First-principles data

| compound | symmetry | system | theory | remark | result |
|---|---|---|---|---|---|
| rhombohedral InGa6P5As2 | R3m, rhombohedral | -2.25% strain along [11-20], no Poisson relaxation | HSE | without LO-TO splitting | maximum zone-center phonon frequency (no LO-TO splitting) 393 cm-1 |
| RuCu2 | I4/mmm | - | r²SCAN | - | average DOS within approximately ±0.2 eV of the Fermi level 0.763 states/eV per atom; mean Fermi velocity ⟨vF⟩ 4.395 10⁵ m/s; free-carrier plasma energy averaged over all directions 6.551 eV; in-plane Drude plasma frequency 7.499 eV; bare c-axis plasma frequency ωp,c 4.038 eV; directionally averaged resistivity–mean free path product 6.446 10⁻¹⁶ Ω m² |
| tetragonal AgCuSn2 | P4/mmm, tetragonal | - | GGA-PBEsol | - | minimum optical phonon frequency ω_min at the Γ point (imaginary modes negative) 29.04 cm-1 |
| Cd4SSe3 | R3m | -2% biaxial strain in the (0001) plane | r²SCAN | - | ΔE vs. the undeformed cell 6.246 meV per atom; mean in-plane stress (negative in compression) -1.805 GPa |
| GaAlAs2 | Pmm2 | - | r²SCAN | - | cell volume per atom 22.8 Å^3/atom |
| tetragonal FeCoS2 | P-4m2, tetragonal | - | rVV10 | without LO-TO splitting | maximum zone-center phonon frequency (no LO-TO splitting) 384 cm-1 |
| tetragonal Ag2MnPbTe4 | I-42m, tetragonal | - | r²SCAN | - | magnetization M 0.52 μB/atom |
| orthorhombic Ba2WO5 | Pnma, orthorhombic | uniaxial strain ε = +2.4% along [100] | r²SCAN | - | distance from W to its farthest first-shell neighbor 2.104 angstrom; mean strain normal to the load axis -0.539 % |
| 2H-TaS2 | - | uniaxial strain ε = -1.5% along [1-100] | r2SCAN+D3(BJ) | - | minimum optical phonon frequency ω_min at the Γ point (imaginary modes negative) 25.35 cm-1 |
| cubic SrF2 | - | - | GGA-PBEsol | - | ω_max(Γ) of the simulation cell 350.8 cm-1 |
| orthorhombic Na2AlInH8 | Amm2, orthorhombic | - | GGA-PBEsol | - | shear sound speed (polycrystalline) 1.839 km s⁻¹; Debye temperature from elastic wave velocities 255.5 K |
| monoclinic FeCoSi2 | C2/m, monoclinic | - | GGA-PBEsol | - | D_calc 6.862 g cm⁻³; mean NN distance 2.377 angstrom; mean interatomic distance between iron and its 8 nearest neighbouring atoms 2.377 angstrom |